1. (100)-oriented Cu₂TlTe₂ surface (space group I4/mmm, no. 139), 5.9 Å thick film: GGA-PBEsol mean distance to the nearest neighbour 2.669 Å, distance between the film's outermost nuclei 4.419 Å, shortest distance between two atoms 2.419 Å
2. (110)-oriented B2 TiOs surface (space group Pm3̄m, no. 221), 10.8 Å thick film: GGA-PBEsol mean distance to the nearest neighbour 2.598 Å, distance between the film's outermost nuclei 8.705 Å, shortest distance between two atoms 2.525 Å
3. (010)-oriented ordered W₀.₅Mo₀.₅ surface (space group Cmmm, no. 65), 13.5 Å thick film: GGA-PBE mean distance to the nearest neighbour 2.693 Å, distance between the film's outermost nuclei 11.04 Å, shortest distance between two atoms 2.661 Å
4. (100)-oriented ScSnSe₂I surface (space group I4̄m2, no. 119), 4.5 Å thick film: GGA-PBE mean distance to the nearest neighbour 2.636 Å, distance between the film's outermost nuclei 3.610 Å, shortest distance between two atoms 2.542 Å
5. FeCo, film with its surfaces parallel to the (110) planes, t ≈ 10 Å, outermost Co atoms replaced with Ti: GGA-PBEsol (remark: doubtful) mean distance to the nearest neighbour 2.405 Å, height between the outermost atoms 8.371 Å, distance from a replaced site to the nearest atom of the rest of the film 2.459 Å
6. (112̄0)-oriented BaCuP surface (space group P6₃/mmc, no. 194), 4.1 Å thick film: LDA mean distance to the nearest neighbour 2.466 Å, distance between the film's outermost nuclei 2.371 Å, shortest distance between two atoms 2.151 Å
7. (001)-oriented rock salt ZrN surface (space group Fm3̄m, no. 225), 9.2 Å thick film: GGA-PBE mean distance to the nearest neighbour 2.215 Å, distance between the film's outermost nuclei 6.946 Å, shortest distance between two atoms 2.135 Å
8. (001)-oriented rock salt AgCl surface (space group Fm3̄m, no. 225), 8.2 Å thick film: r²SCAN mean distance to the nearest neighbour 2.743 Å, distance between the film's outermost nuclei 5.670 Å, shortest distance between two atoms 2.713 Å
9. Sr2TiNbO6 (space group I4/m), (100) surface, 5.6 Å film: GGA-PBE mean distance to the nearest neighbour 1.997 Å, distance between the film's outermost nuclei 5.125 Å, shortest distance between two atoms 1.758 Å
10. (001)-oriented α-cristobalite SiO₂ surface, 7.0 Å thick film: GGA-PBEsol mean distance to the nearest neighbour 1.594 Å, distance between the film's outermost nuclei 6.102 Å, shortest distance between two atoms 1.529 Å
11. (010)-oriented ZnSnPAs surface (space group Cc, no. 9), 4.1 Å thick film: GGA-PBE mean distance to the nearest neighbour 2.416 Å, distance between the film's outermost nuclei 2.513 Å, shortest distance between two atoms 2.330 Å
12. GaAl4P5 (space group R3m), (11-20) surface, 3.9 Å film: GGA-PBEsol mean distance to the nearest neighbour 2.291 Å, distance between the film's outermost nuclei 2.327 Å, shortest distance between two atoms 2.282 Å
13. galena (PbS), (110) surface, 4.2 Å thick film: GGA-PBE mean distance to the nearest neighbour 2.728 Å, distance between the film's outermost nuclei 2.011 Å, shortest distance between two atoms 2.728 Å
14. In2AlPAs2 (space group Cm), (010) surface, 4.2 Å film: GGA-PBE mean distance to the nearest neighbour 2.441 Å, distance between the film's outermost nuclei 2.805 Å, shortest distance between two atoms 2.344 Å
15. Hf2TiN3 (space group Immm), (001) surface, 4.7 Å film: GGA-PBEsol mean distance to the nearest neighbour 2.141 Å, distance between the film's outermost nuclei 2.934 Å, shortest distance between two atoms 2.139 Å
16. (110)-oriented Fe₂Ni surface (space group I4/mmm, no. 139), 3.5 Å thick film: GGA-PBE mean distance to the nearest neighbour 2.416 Å, distance between the film's outermost nuclei 1.675 Å, shortest distance between two atoms 2.394 Å
17. (112̄0)-oriented Ag₂CuAl surface (space group P3m1, no. 156), 5.7 Å thick film: GGA-PBEsol mean distance to the nearest neighbour 2.517 Å, distance between the film's outermost nuclei 4.145 Å, shortest distance between two atoms 2.393 Å
18. (010)-oriented Zr₂NbN₃ surface (space group Immm, no. 71), 6.8 Å thick film: GGA-PBE mean distance to the nearest neighbour 2.189 Å, distance between the film's outermost nuclei 4.746 Å, shortest distance between two atoms 2.032 Å
19. (112̄0)-oriented Al₃P₂As surface (space group P3m1, no. 156), 9.8 Å thick film: GGA-PBEsol mean distance to the nearest neighbour 2.362 Å, distance between the film's outermost nuclei 8.515 Å, shortest distance between two atoms 2.320 Å
20. (110)-oriented Ti₂TaAl₃ surface (space group Pmmm, no. 47), 6.9 Å thick film: GGA-PBEsol mean distance to the nearest neighbour 2.732 Å, distance between the film's outermost nuclei 4.881 Å, shortest distance between two atoms 2.678 Å
21. (010)-oriented ordered TiSi₀.₅Ge₀.₅ surface (space group C2/m, no. 12), 7.3 Å thick film: GGA-PBE mean distance to the nearest neighbour 2.634 Å, distance between the film's outermost nuclei 5.904 Å, shortest distance between two atoms 2.562 Å
22. (112̄0)-oriented TaInSe₂ surface (space group P6̄m2, no. 187), 6.8 Å thick film: GGA-PBEsol mean distance to the nearest neighbour 2.619 Å, distance between the film's outermost nuclei 5.325 Å, shortest distance between two atoms 2.467 Å
23. (110)-oriented SnO₂ surface (space group I4̄2d, no. 122), 10.3 Å thick film: GGA-PBE mean distance to the nearest neighbour 1.990 Å, distance between the film's outermost nuclei 6.957 Å, shortest distance between two atoms 1.961 Å
24. (001)-oriented rock salt ZnO surface (space group Fm3̄m, no. 225), 10.8 Å thick film: GGA-PBE mean distance to the nearest neighbour 2.154 Å, distance between the film's outermost nuclei 8.703 Å, shortest distance between two atoms 2.138 Å
25. (010)-oriented PtNiGe₂ surface (space group P2₁/c, no. 14), 11.9 Å thick film: GGA-PBEsol mean distance to the nearest neighbour 2.384 Å, distance between the film's outermost nuclei 10.89 Å, shortest distance between two atoms 2.285 Å
26. (001)-oriented TiCoSi surface (space group Pnma, no. 62), 10.3 Å thick film: GGA-PBE mean distance to the nearest neighbour 2.363 Å, distance between the film's outermost nuclei 8.990 Å, shortest distance between two atoms 2.241 Å
27. (100)-oriented ordered SrZr₀.₅Ti₀.₅O₃ surface (space group I4/m, no. 87), 11.1 Å thick film: LDA mean distance to the nearest neighbour 2.026 Å, distance between the film's outermost nuclei 10.27 Å, shortest distance between two atoms 1.751 Å
28. (010)-oriented La₂HgPbSi₂ surface (space group Imm2, no. 44), 6.8 Å thick film: GGA-PBEsol mean distance to the nearest neighbour 2.773 Å, distance between the film's outermost nuclei 4.978 Å, shortest distance between two atoms 2.461 Å
29. Ga2O3, (0001) film, about 9 Å thick, with Y for the outermost Ga: GGA-PBEsol mean distance to the nearest neighbour 1.925 Å, height between the outermost atoms 8.155 Å, distance from a replaced site to the nearest atom of the rest of the film 2.034 Å
30. orthorhombic PtSi (space group Pnma), (001) surface, 9.0 Å film: GGA-PBE mean distance to the nearest neighbour 2.422 Å, distance between the film's outermost nuclei 8.044 Å, shortest distance between two atoms 2.390 Å
31. (112̄0)-oriented TiAl surface (space group P6̄m2, no. 187), 5.7 Å thick film: GGA-PBEsol mean distance to the nearest neighbour 2.687 Å, distance between the film's outermost nuclei 4.148 Å, shortest distance between two atoms 2.651 Å
32. (0001)-oriented In surface (space group P6₃/mmc, no. 194), 5.5 Å thick film: GGA-PBE mean distance to the nearest neighbour 3.383 Å, distance between the film's outermost nuclei 2.815 Å, shortest distance between two atoms 3.383 Å